Computed values

transition-state theory on rev-vdW-DF2//r2SCAN+rVV10 predicts that the reaction Ru(tmm)(CO)3 → C7H5O3Ru* + H* (by C-H scission; Ru(tmm)(CO)3 = tricarbonyl(trimethylenemethane)ruthenium) at a full inhibitor layer of pentanenitrile (bound by BuCN → C5H8N* + ½ H2; 2.5 per nm²) on bare (0001) face of ruthenium (1.57 nm² cell, gas at 10 Pa) (remark: not checked against measurements; with estimated vibrations) has a Arrhenius activation energy of the reaction from the adsorbed state (250 °C) of 1.06 eV, a log10 of the rate constant of the reaction from the adsorbed state in s⁻¹ (250 °C) of 2.2, a log10 of the reverse rate constant in s⁻¹ (250 °C) of 9.1 and a log10 of the reaction probability per collision (250 °C) of -10.6.